DFT results

According to PBE, alpha-LiGaO2 (11-20) (space group R-3m, no. 166) (8.7 Å film) (remark: doubtful: it includes the strain energy of another functional's geometry) has a γ_surf of 1.5 J/m².
At the PET-OMat-S (machine-learned potential) level, Cd3HgTe4 (space group Cm, no. 8) shows a volume per atom of 37 Å^3/atom.
At the PBE+D3 level, Ga4SeS3 (space group Imm2, no. 44) shows a calculated largest energy gap near the Fermi level of 1.282 eV and a calculated energy gap between occupied and unoccupied states of 1.282 eV.
According to RPBE, CoAg (space group P-6m2, no. 187) has a minimum optical phonon frequency ω_min at the Γ point (imaginary modes negative) of 88.48 cm-1.
According to MACE-MPA-0 (machine-learned potential), Cd2AlIn3O8 (space group R-3m, no. 166) has a formation energy per atom of -1.8 eV/atom.
At the revPBE level, InAlPAs (11-20) (space group R3m, no. 160) (6.2 Å film) shows an ionization potential (IP) of 5.2 eV.
According to LDA, PbCdSeTe (11-20) (space group R3m, no. 160) (4.4 Å film) (remark: doubtful: it includes the strain energy of another functional's geometry) has a γ_surf of 0.3 J/m².
According to PBEsol, Ta5TiC6 (space group Cmmm) (remark: doubtful) has a density of electronic states g(E) within roughly 0.4 eV on either side of the Fermi level of 0.305 states/eV per atom.